First-principles data

Q: What does r²SCAN give for rhombohedral TmAg4Al (R3m, no. 160) (remark: 4f moments left out)?
A: The total magnetic moment per atom is 0.00 μB/atom.